DFT results

When an O atom (bonded to 3 In and 1 Zn; 3.17 Å from the defect) at an O vacancy (charge 0; the missing O was bonded to 1 In and 2 Ga; nearest metals Ga at 1.9 Å, In at 2.2 Å, Ga at 3.0 Å, In at 3.0 Å and Zn at 3.5 Å) in InGaZnO$_{4}$ with an amorphous structure is calculated with LAK on r2SCAN geometries (remark: such values missed their lab check; a learned potential made the glass; includes a lasting rearrangement of the glass), the quadrupole coupling C_Q of ¹⁷O is -2.09 MHz.